Simulation summary

Task: estimate the RPBE//r2SCAN+rVV10 result for the reaction N-SiH2(NEt2)* + NH2 → N-SiH(NH2)(NEt2)* + H (ligand's substitution by a radical; following N-H* + SiH2(NEt2)2 → N-SiH2(NEt2)* + HNEt2; the grafted Si is bonded to one NH of the surface) on β-Si3N4(0001) substrate with reactive-site densities of 6.0 NH2/nm² and 6.0 NH/nm² (lateral cell area of 1.50 nm²) (remark: not checked against measurements; an electron probably moves on adsorption; the surface has already gained unpaired spins).
Answer: E_ads of the unreacted molecule (negative = bound) -0.10 eV

Q: What does PBEsol on rescaled r2SCAN geometries give for a free-standing (101) nanofilm (thickness 1.32 nm) of Pt2Si [I4/mmm] (12 atomic layers thick, Pt surface and Si subsurface layers on each side, 0.82 Å apart before relaxation) (remark: this method missed its lab check on elements' work functions)?
A: The work function Φ is 4.96 eV.

Q: What does DD-r2SCAN give for Hg incorporated on the Ti sublattice (Hg_Ti) in rutile (TiO2) (μ_tot(q = 0) = 0 μB, μ_tot(q = -1) = 1 μB, q = -1 in a metastable atomic configuration) (remark: one charge is never the lowest (negative U); depends on the cell's size)?
A: The mass-weighted structural difference ΔQ = (Σ mi ΔR_i²)^½ between charge states 0 and -1 is 1.51 amu^½ Å and the maximum atomic displacement between charge states 0 and -1 is 0.09 Å.

Q: What does r²SCAN give for HfO2 (polar orthorhombic Pca2₁) doped with Ba on 6.25% of the cation sublattice and charge-balanced by vacancies on 3.12% of O sites ((001) thin film, 0% epitaxial strain, one Hf30Ba2O62 SQS supercell, lowest unconstrained path found for ferroelectric switching of 32 f.u.) (remark: not checked against measurements)?
A: The polarisation switching barrier is 30.6 meV per formula unit.

Task: estimate the rev-vdW-DF2 result for the reaction HfCp2Cl2* + H* → HfCp2Cl* + HCl* on Hf/N-terminated HfN(100) (remark: this method missed its lab check; only an estimate, as no saddle converged; a reactant or product has no intact minimum).
Answer: energy barrier measured from the isolated adsorbed reactants 2.13 eV

Task: estimate the LC-ωPBE-D3(BJ)/SMD//B3LYP-D4 with no outer waters result for the aqueous conversion of [Sr(C5H7O2)(OH)(H2O)5] (distorted dodecahedral, singlet, ligand bound by 2 carbonyl O) to [Sr(C5H7O2)(OH)(H2O)7] (capped square antiprismatic, singlet, ligand bound by 1 carbonyl O) (balanced by liquid water; ligand, in any protonation state: acetylacetonate) (remark: not checked against measurements).
Answer: Gibbs energy change under standard-state conditions at 25 °C 25.7 kJ/mol

Q: What does GGA-PBEsol give for an ordered alloy with Sc substituting for 1 of 16 Mo atoms in Mo [Im-3m] (uncharged Mo15Sc ordered cell, symmetry Pm-3m)?
A: The mean lattice parameter ⟨a⟩ (host-cell basis) is 3.141 Å.

Task: estimate the r2SCAN on HSE06 geometries result for Be on Si's site next to Cl on C's site in 4H-SiC [P63mc] (4H polytype, charge 0, spin 1/2, on the hexagonal site of C and the quasi-cubic site of Si, about C1 symmetry, nucleus: C with 4 Si at 1.83 to 1.90 Å, 1.83 Å from the atom with the most spin, the lower in isotropic coupling's size of 2 such) (remark: in a test radical the isotropic part was over 25% off the all-electron value).
Answer: ¹³C isotropic hyperfine parameter a_iso 26.7 MHz and b(¹³C) (where A∥ = a + 2b) 2.41 MHz